At the HSE06 level, hexagonal zirconium(II) oxide [P-62m, hexagonal] (applied [0001]–[1-100] shear of +3.6%) shows a calculated electronic band gap of 0.00 eV. According to MACE-MPA-0 (machine-learned potential), Hf₂Pd₃Ag [P4mm, tetragonal] has a lowest zone-centre optic mode frequency (negative when imaginary) of 70.84 cm^-1.